DFT results

At the HSE06 ΔSCF on r2SCAN+rVV10 geometries level, a surface Hf atom (bonded to 6 O, and to O of the adsorbate; 1.6 Å below the adsorbate-free surface's top heavy atom) beside the adsorbed product of the step O-SiMe2(NMe2)* + H2O → O-SiMe2(OH)* + HNMe2 (earlier: SiMe2(NMe2)2 binds at O-H and loses NMe2 as HNMe2) on HfO$_{2}$($\bar{1}$11) (monoclinic, hydroxylated, 2.3 terminal OH nm⁻² + 2.3 bridging OH nm⁻²) (coverage 0.76 per nm²) (remark: its lab check passed, but had no case like this; the product may have lower forms; less sure for a transition metal in a compound) shows a core-level Hf 4f7/2 binding-energy shift (relative to the substrate's own line) of 0.27 eV.